DFT results

| Compound | Space group | Case | Theory | Remark | Result |
|---|---|---|---|---|---|
| C11b AlCr$_2$ | - | vanadium-for-Al substitution, 1-in-9 replacement | r2SCAN-L | - | substitution energy 0.24 eV |
| 2H-AlCuO$_2$ | - | (10-10) surface, film thickness 12.3 Å | PBEsol+U | doubtful: it includes the strain energy of another functional's geometry | surface energy 1.29 J/m² |
| SrFeB | P4/nmm | (100) surface, 5.5 Å film | r²SCAN | - | density of states within about 0.2 eV of the Fermi level 0.587 states/eV per atom; spin polarisation near the Fermi level -3.18 %; largest spin moment on one atom 2.173 μB |
| Ag$_2$Ta$_3$ | I4/mmm | (1 1 0) surface, film thickness 9.5 Å | r²SCAN | - | surface energy 1.97 J/m² |
| AgInSe$_4$Si | I-4 | Zn-for-In substitution, 1-in-5 replacement | TASK | - | calculated widest gap near the Fermi level 2.446 eV; calculated gap between filled and empty levels 0.000 eV |
| Mn2CoIn | F-43m | neutral In-on-Mn antisite (next to 4 Co and 4 Mn), 32-atom cell | GGA-PBEsol | doubtful | density of states within about 0.4 eV of the Fermi level 0.831 states/eV per atom; spin polarisation near the Fermi level 19.08 %; net spin moment of the cell 11.03 μB; largest spin moment on one atom 3.098 μB |
| Cu$_3$Ni$_4$ | I4/mmm | - | PBEsol+DMFT | - | largest lasting moment of a d shell in the paramagnet 0.284 μB; largest instantaneous moment of a d shell 1.013 μB; mass enhancement of the quasiparticles 2.108 |
| MoNb$_6$Ta$_4$Ti | Imm2 | - | GGA-PBEsol | - | volume 17.2 Å³ per atom |
| PdPuZn | Imma | - | LDA | doubtful: it includes the strain energy of another functional's geometry | energy of mixing from PuZn2 and PuPd2 in the Fd-3m structure -55.41 meV/atom |
| GeSi$_{11}$ | Fmm2 | In-for-Si substitution (site 6 of 8), 1-in-33 replacement | LDA | doubtful | net spin moment of the cell 0.000 μB; largest spin moment on one atom 0.000 μB |
| L21 Pd$_2$SnTi | - | (1 1 0) surface, film thickness 9.0 Å | TM | - | density of states within about 0.2 eV of the Fermi level 0.897 states/eV per atom |
| Al$_4$IrNi$_2$Ru | R-3m | (11-20) surface, film thickness 10.4 Å | HSE06 | - | work function 4.97 eV |
| delafossite ScCuO2 | R-3m | Sn substituting for Sc, 1 in 13 | MN15 | - | calculated gap between filled and empty levels 2.951 eV; net spin moment of the cell 1 μB; largest spin moment on one atom 0.443 μB |
| K3WO3F3 | R3 | Cl substituting for O, 1 in 9 | RS-DDH | - | calculated gap between filled and empty levels 4.989 eV; net spin moment of the cell 1 μB |
| CrTiV$_2$ | P4/mmm | (1 1 0) surface, film thickness 8.3 Å | mBEEF | - | density of states within about 0.2 eV of the Fermi level 1.026 states/eV per atom |
| C$_6$Hf$_2$Nb$_3$Ta | P-3m1 | neutral Nb vacancy (site 2 of 2), 48 atoms per supercell | vdW-DF-C09 | - | density of states within about 0.4 eV of the Fermi level 0.290 states/eV per atom |
| Al$_4$AsInP$_4$ | R3m | (11-20) surface, film thickness 7.9 Å | HLE16 | - | electron affinity 4.66 eV |
| Nb$_2$Si | I4/mcm | (1 0 1) surface, film thickness 5.9 Å | TASK | - | work function 3.29 eV |
| cubic BaO$_3$Zr | - | Ir-for-Zr substitution, 1-in-8 replacement | r²SCAN | - | substitution energy 9.05 eV |
| Zr2MnCu | P4/mmm | (110) surface, 9.0 Å film | r²SCAN | - | work function 4.04 eV |
| Mo$_2$N$_4$Na$_8$O$_3$S | P1 | - | GGA-PBEsol | doubtful | hole mass (harmonic mean over directions) 6.668 m_e |
| CaRhSn$_2$ | Cmcm | - | SCAN+rVV10 | - | density of states within about 0.2 eV of the Fermi level 0.388 states/eV per atom |
| F$_2$HNa | Pnnm | - | M06-SX | - | calculated widest gap near the Fermi level 9.819 eV; calculated gap between filled and empty levels 9.819 eV |
| rocksalt NTi | Fm-3m | - | vdW-DF-cx | - | density of states within about 0.4 eV of the Fermi level 0.408 states/eV per atom |